## intermediate local minimum on the potential energy surface of the gas-phase protolysis W(NH2)2Cl4 + NH3 → W(NH2)3Cl3 + HCl, spin multiplicity 1, reacting bonds limited to the existing H-N and the new W-N
ωB97M-V//ωB97X-D3(BJ) results
remark: not checked against measurements
relative enthalpy at 298 K (vs. separated reactants): -23.9 kJ/mol